## Ru3IrSi4 in R3
DFT-r2SCAN results
shear modulus G: 79 GPa
Young's modulus: 209 GPa

## delta-Sb2Te
r²SCAN+rVV10 results
formation energy from the elements: -0.07 eV per atom

## Li2MgNi3O8 in P6_3mc
DFT-HSE06 results
calculated band-gap energy: 2.63 eV

## Cu12Hg5BeIn12S30 in Cm
r²SCANh results
calculated band-gap energy: 0.75 eV